[HSE06] ordered SrZr0.5Ti0.5O3 (P4/mmm), keeping the Ca2ZrTiO6 lattice: theoretical bandgap = 3.43 eV
[r2SCAN] Cu4Al (P213), +1% biaxial strain in the (110) plane (remark: doubtful): density of states within about 0.4 eV of the Fermi energy = 0.288 states/eV per atom
[HSE12] CdClI (P2_1/m), uniaxial strain ε = +3.6% along [001]: theoretical bandgap = 3.59 eV
[PBEsol] ordered SnS0.5Se0.5, two-dimensional crystal: EA = 3.38 eV
[v2-sregTM] RaCrS2 (P4/nmm), (100)-layered antiferromagnetic order: net magnetization = 0.00 μB/atom
[PBEsol] ordered Ba0.5Sr0.5O (P-6m2): minimum optical phonon frequency ω_min at the Γ point (imaginary modes negative) = 98.43 1/cm, orientationally averaged electronic relative permittivity ε_r,∞ = 4.372, polarization-averaged long-wavelength refractive index = 2.091, n_e − n_o = 0.045
[LDA] UIn (P4/mmm) (remark: doubtful): largest single-site spin moment (m_max) = 1.171 Bohr magnetons
[PBEsol] BaCu2SnGe (I4mm), +2.4% isotropic strain within the (001) plane: theoretical bandgap = 0.00 eV